[r2SCAN meta-GGA] In-Ga-Zn oxide (amorphous, 1:4:1 metal atomic ratio), O atom (bonded to 4 Ga; 2.88 Å from the defect) at an O vacancy holding one H (charge -1; as H on metal; the missing O was bonded to 3 Ga; nearest metals Ga at 1.8 Å, Ga at 2.2 Å, Ga at 2.4 Å, Ga at 2.8 Å and Zn at 3.2 Å) (remark: such values missed their lab check; a learned potential made the glass; it may ionize in a larger cell; metals trap two of the electrons, and in HSE06 such forms are almost never as stable as charge +1): ¹⁷O quadrupolar coupling constant C_Q = 2.64 MHz, asymmetry parameter of the nuclear quadrupole interaction = 0.84
[r2SCAN meta-GGA] a-InGaZnO₄ (low density, 4.75 g/cc), O atom (bonded to 1 Ga and 2 Zn; 3.45 Å from the defect) at an O vacancy holding two H (charge +2; as one H on metal and a hydroxyl; the missing O was bonded to 2 In and 1 Ga; nearest metals Ga at 1.7 Å, In at 2.0 Å, In at 2.3 Å, In at 3.6 Å and Zn at 4.6 Å) (remark: such values missed their lab check; a learned potential made the glass): ¹⁷O quadrupolar coupling constant C_Q = 5.49 MHz, asymmetry parameter of the nuclear quadrupole interaction = 0.26